Simulation summary

Compound; Symmetry; Case; Theory; Remark; ΔEf (q = +2, EF = E_VBM) at a hydrostatic volume change ΔV/V0 = -1.5% [meV]; ΔEf (q = +2, EF = E_VBM) at a hydrostatic volume change ΔV/V0 = +1.5% [meV]; Formation enthalpy change of the defect in charge state +2 with -2% equibiaxial strain in the (001) plane, Fermi energy at the valence-band edge [meV]; Formation enthalpy change of the defect in charge state +2 with +2% equibiaxial strain in the (001) plane, Fermi energy at the valence-band edge [meV]; E_form(ε = -1%) − E_form(ε = 0), uniaxial σ ∥ [100], q = +2, EF = EV, lowest-energy orientation [meV]; E_form(ε = +1%) − E_form(ε = 0), uniaxial σ ∥ [100], q = +2, EF = EV, lowest-energy orientation [meV]
4H-SiC; P6₃mc, no. 186; (As_Si–Nᵢ) defect complex, ground-state structure at each charge state q; HSE; "the pair may not be bound; not checked against measurements"; 281; -270; 822; -540; 178; -140